compound  theory  remark  barrier for replacement of a surface-layer atom by the adatom (exchange process) [eV]
single Nb atom adsorbed on Al(100)  RPBE  the same calculation in r2SCAN+rVV10 missed its lab check on barriers; the adatom is metastable, as it's lower once it enters or rearranges the surface; functionals disagree on its spin  0.143